DFT results

SnSiSSe3, 2D sheet, in the unit cell of SnGeSSe3 by r2SCAN (remark: doubtful) → E_vac − E_CBM 5.7 eV